Simulation summary

formula & symmetry & case & functional & remark & result \\
\hline
CdMgSn$_2$Sr & F222, #22 & - & r²SCAN & - & N(E) within ~0.4 eV of E$_F$ 0.328 states/eV per atom; highest Gamma-point phonon wavenumber of the calculated cell 222.1 cm^-1 \\
Cr$_2$MnMo$_3$V$_6$ & Cmmm, #65 & +1.2% uniaxial strain along [010] & SCAN+rVV10 & - & N(E) within ~0.4 eV of E$_F$ 0.753 states/eV per atom \\
BaSr2Sc3Sn3H3 & R32 & - & GGA-PBEsol & - & N(E) within ~0.4 eV of E$_F$ 0.468 states/eV per atom; Voigt–Reuss–Hill shear modulus 27.02 GPa; E$_{Hill}$ 68.19 GPa; polycrystalline Poisson's ratio ν (Hill average) 0.262; longitudinal wave speed c$_L$ in a polycrystal 4.170 km s⁻¹; aggregate shear-wave velocity V$_S$ 2.369 km s⁻¹ \\
Al$_3$Pt$_2$Rh & P4/mmm, #123 & - & GGA-PBEsol & - & N(E) within ~0.4 eV of E$_F$ 0.388 states/eV per atom \\
TaRu3AlZn & I4/mmm & - & HSE & - & N(E) within ~0.4 eV of E$_F$ 0.453 states/eV per atom; Voigt–Reuss–Hill shear modulus 116.8 GPa; E$_{Hill}$ 299.6 GPa; highest Gamma-point phonon wavenumber of the calculated cell 322.5 cm^-1; polycrystalline Poisson's ratio ν (Hill average) 0.282; longitudinal wave speed c$_L$ in a polycrystal 5.841 km s⁻¹ \\
CGe$_3$Pb$_2$Si$_2$ & Cm, #8 & - & LAK & - & N(E) within ~0.4 eV of E$_F$ 0.119 states/eV per atom \\
CoRh$_3$Se$_8$ & R-3m, #166 & - & vdW-DF-cx & - & N(E) within ~0.4 eV of E$_F$ 0.806 states/eV per atom \\
Cd$_8$Ni$_3$Pd & Pm-3m, #221 & on the lattice of Ni3PdIn8 & r²SCAN & doubtful & N(E) within ~0.4 eV of E$_F$ 0.434 states/eV per atom \\